DFT (r2SCAN) predicts that F1 O2 V1 (P1) has a heat of formation of -2.62 eV per atom.

DFT (r2SCAN) gives Ni1 Ru1 Sn4 (I4/mcm) a heat of formation of -0.07 eV per atom.

r2SCAN+rVV10 gives Ac1 Br1 Pd1 (P-3m1) a heat of formation of -1.46 eV per atom.

DFT (r2SCAN) gives Al2 La1 Pd4 Y1 (P-6m2) a heat of formation of -0.93 eV per atom.

DFT (r2SCAN) gives Ba3In2PaO9 (P-3m1) a heat of formation of -2.76 eV per atom.

DFT (r2SCAN) predicts that Ag4 Ga1 In5 (C2/m) has a heat of formation of 0.03 eV per atom.

DFT (r2SCAN) gives Nb1 Rh4 Zr5 (P4/mmm) a heat of formation of -0.65 eV per atom.

DFT (r2SCAN) gives Rh1 Sn4 Sr1 (Cmcm) a heat of formation of -0.47 eV per atom.

r2SCAN+rVV10 predicts that C24H30Co2N4O16 (P-1) has a heat of formation of -0.55 eV per atom.

DFT (r2SCAN) predicts that V2RuB2 (P4/mbm) has a heat of formation of -0.67 eV per atom.

r2SCAN+U+rVV10 gives MnInIBr2 (P21/m) a heat of formation of -0.86 eV per atom.

DFT (r2SCAN) predicts that Ca3 Fe2 Sn7 (Cmmm) has a heat of formation of -0.26 eV per atom.

DFT (r2SCAN) predicts that P1 S3 Y4 (Pm-3m) has a heat of formation of -2.21 eV per atom.

r2SCAN+U+rVV10 predicts that Cl6 Co1 Rb1 Se1 (P1) has a heat of formation of -0.97 eV per atom.

DFT (r2SCAN) gives Al1 C1 O1 Y1 (P63mc) a heat of formation of -1.84 eV per atom.

r2SCAN+rVV10 gives Y4As2PTe (P2/m) a heat of formation of -1.80 eV per atom.